Calculated properties

crystal & space group & case & functional & remark & E_surf [J/m²] \\
\hline
CdSe(001) & Fm3̄m & 14.3-Å-thick slab & GGA-PBEsol & doubtful: it includes the strain energy of another functional's geometry & 0.35 \\
NiFe₄(110) & I4/m & 9.0-Å-thick slab & PET-OMat-S (machine-learned potential) & - & 2.55 \\